First-principles data

According to LDA, ordered Hf0.5Zr0.5WN2O2 (P1) (remark: doubtful: it includes the strain energy of another functional's geometry) has an energy of mixing from HfWN2O2 and ZrWN2O2 in the Pc structure of 0.159 meV/atom.